Calculations on a freestanding (201)-oriented antipolar Pbca HfO2 thin film with a thickness of 12 cation layers (hkl relative to a 10.0 Å × 5.2 Å × 5.0 Å cell, unpassivated) with r²SCAN+rVV10 (remark: not checked against measurements; the k-mesh can miss a band edge) yield an ionisation energy (mean of both faces) of 6.16 eV, an electron affinity (mean of both faces) of 1.88 eV and a computed band gap (counting any surface states) of 4.28 eV.

With HSE06 on r²SCAN+rVV10 geometries, we obtain for a slab model of the orthorhombic Pca21 Hf0.5Zr0.5O2 (001) surface (free-standing, 6 cation layers) (polarization along c, Hf and Zr on alternating planes, (1×2) surface cell of 53 Å² with 3 OH⁻ bound to the positive side and 3 H⁺ to the negative side) (remark: this method missed its lab check; sensitive to the arrangement of H; the k-mesh can miss a band edge) an ionisation energy (from the bulk band edge, polarization's positive face) of 8.13 eV and an ionisation energy (from the bulk band edge, polarization's negative face) of 7.41 eV.